{"compound": "low-density amorphous InGaZnO4 (4.75 g/cm³)", "system": "Zn atom (bonded to 4 O; 2.26 Å from the defect) at an O vacancy holding one H (charge -1; as H on metal; the missing O was bonded to 1 In, 1 Ga and 2 Zn; nearest metals Zn at 1.7 Å, Ga at 2.0 Å, Zn at 2.3 Å, In at 2.5 Å and Zn at 3.2 Å)", "method": "DFT-r2SCAN", "remark": "such values missed their lab check; a learned potential made the glass; it may ionize in a larger cell; metals trap two of the electrons, and in HSE06 such forms are almost never as stable as charge +1", "⁶⁷Zn quadrupolar coupling constant C_Q [MHz]": 20.6, "EFG asymmetry parameter η": 0.80}